{"compound": "A-type lutetium oxide", "experiment": "Lu2O3 (cubic, Ia-3): band gap 5.8 eV", "method": "HSE06@PBE", "calculated minimum direct band gap [eV]": 5.473}